Calculated properties

CoPd (100) surface (space group Pmmn), d<sub>slab</sub> = 7.9 Å; LDA (remark: doubtful: it includes the strain energy of another functional's geometry); surface energy σ 2.57 J m⁻²
B2O3 (space group R-3c); r2SCAN+rVV10; electron effective mass 0.68 m_e
ZrTi4N5 (space group C2/m), (100) surface, 8.8 Å film; PBEsol; density of electronic states g(E) within roughly 0.2 eV on either side of the Fermi level 0.427 states/eV per atom
ZrSnS<sub>4</sub> (space group P2/m); PBE+D3(BJ); formation energy -1.04 eV/atom
InGaSe<sub>2</sub> (space group P3m1), atomically thin sheet, layer count 3; PBEsol+D3 (remark: doubtful); electron affinity (EA) 4.45 eV
HfTaSi<sub>2</sub> (space group P4/mmm), neutral Hf-site vacancy, 32 atoms/cell; optB88-vdW; density of electronic states g(E) within roughly 0.4 eV on either side of the Fermi level 0.509 states/eV per atom
Hf<sub>2</sub>V<sub>2</sub>CN<sub>3</sub> (010) surface (space group C2/m), d<sub>slab</sub> = 4.6 Å; r2SCAN; work function φ 3.57 eV
AlBN2, sheet; HSE06; electron affinity (EA) 1.61 eV
HfZrS2Se2 (space group C2/m); PBE+D3(BJ); volume 23.1 Å³/atom
galena (PbS) (space group Fm-3m), (001) surface, 14.8 Å film; HSE06; electron affinity (EA) 3.36 eV; vs experiment: PbS (Fm-3m): electron affinity = 4.6 eV (300 K)
Ga<sub>2</sub>Al<sub>2</sub>SbAs<sub>3</sub> (space group P3m1); PET-MAD-S 1.6 (machine-learned potential); G<sub>H</sub> 36.69 GPa; isotropic Young's modulus in the Voigt–Reuss–Hill (VRH) scheme 92.16 GPa; single-crystal elastic constant C11 115.2 GPa; single-crystal elastic constant C12 42.92 GPa; single-crystal elastic constant C13 28.02 GPa; single-crystal elastic constant C33 138.4 GPa
Li<sub>6</sub>VBr<sub>2</sub>Cl<sub>6</sub> (space group Fm-3m); PBE; largest atomic spin magnetic moment 2.537 μB
TiO<sub>2</sub>-B (001) surface, d<sub>slab</sub> = 6.3 Å; PBEsol; calculated band-gap energy 2.52 eV; vs experiment: TiO2 (TiO2 (B), C2/m): band gap = 3.0 eV (n-type)
NbW<sub>2</sub>MoS<sub>8</sub> (space group P-6m2), neutral S-site vacancy (site 3 of 4), 36 atoms/cell; r2SCAN+D3(BJ); density of electronic states g(E) within roughly 0.4 eV on either side of the Fermi level 0.198 states/eV per atom
WZ GaAs (11-20) surface, d<sub>slab</sub> = 8.0 Å; vdW-DF-C09; calculated E<sub>g</sub> (direct) 1.644 eV; vs experiment: bulk GaAs (zincblende, F-43m): band gap = 1.4 eV
9R Li (space group R-3m), (11-20) surface, 4.6 Å film; vdW-DF-cx; density of electronic states g(E) within roughly 0.4 eV on either side of the Fermi level 0.493 states/eV per atom
NbNO (110) surface (space group I4<sub>1</sub>md), d<sub>slab</sub> = 8.4 Å; MACE-MPA-0 (machine-learned potential); surface energy σ 1.12 J m⁻²
In<sub>2</sub>NP (11-20) surface (space group P3m1), d<sub>slab</sub> = 7.8 Å; PW91; electron affinity (EA) 4.55 eV
SnGeSSe (space group Pmc21); PET-OMat-S (machine-learned potential); formation energy -0.35 eV/atom
ScIn<sub>3</sub>O<sub>6</sub> (space group R3), Ga on the In site (site 1 of 3), 1 in every 9 substituted; MACE-MPA-0 (machine-learned potential); energy of substitution -0.41 eV
SrLa<sub>2</sub>In (space group Fm-3m); PET-MAD-S 1.6 (machine-learned potential) (remark: doubtful: the cell and its end members may not have kept one structure); mixing enthalpy with respect to Fm-3m Sr<sub>3</sub>In and Fm-3m La<sub>3</sub>In 49.18 meV per atom
fcc Ti (110) surface, d<sub>slab</sub> = 18.6 Å; r2SCAN; calculated band-gap energy 0.00 eV; vs experiment: bulk Ti (hexagonal): band gap = 0 eV (a metal, no gap)
SrBaNb<sub>2</sub>O<sub>6</sub> (space group P4/mmm); PBEsol; density of electronic states g(E) within roughly 0.4 eV on either side of the Fermi level 0.233 states/eV per atom
TiSe (100) surface (space group Pnma), d<sub>slab</sub> = 12.8 Å; PBEsol; density of electronic states g(E) within roughly 0.2 eV on either side of the Fermi level 0.962 states/eV per atom
RbBH<sub>4</sub>, (001)-oriented slab, approximately 10 Å thick, indexed in the unit cell of the ordered structure; PBE; electron affinity (EA) 0.95 eV
Zr<sub>2</sub>Ta<sub>5</sub>C<sub>7</sub> (space group P-1), neutral Zr-on-Ta antisite (site 3 of 3), 28 atoms/cell; PBEsol; density of electronic states g(E) within roughly 0.4 eV on either side of the Fermi level 0.287 states/eV per atom
AuAlS<sub>3</sub> (010) surface (space group Cc), d<sub>slab</sub> = 22.5 Å; HSE06@PBE (remark: doubtful: the step to a band edge, which was taken from another method's bands, may not hold here); IP 6.62 eV
WMoO<sub>6</sub> (space group Pm), atomically thin sheet, layer count 2; rVV10; cleavage energy E<sub>cl</sub> 0.47 J m⁻²
LiIn<sub>2</sub> (0001) surface (space group P-3m1), d<sub>slab</sub> = 21.7 Å; PBE+D3(BJ) (remark: doubtful: it includes the strain energy of another functional's geometry); surface energy σ 0.82 J m⁻²
CoFe (11-20) surface (space group P-6m2), d<sub>slab</sub> = 6.2 Å; PBE; mean nearest-neighbour distance 2.398 Å; film thickness measured between the outermost atomic centers 4.980 Å; shortest nearest-neighbor distance 2.361 Å
Ge<sub>2</sub>SiN<sub>4</sub> (space group P2<sub>1</sub>/m); PBE; mean separation ⟨d⟩ between silicon and its 4 closest neighbors 1.758 Å
H<sub>2</sub>CdO<sub>2</sub> (space group P-3m1), atomically thin sheet, layer count 3; r2SCAN+D3(BJ); IP 4.50 eV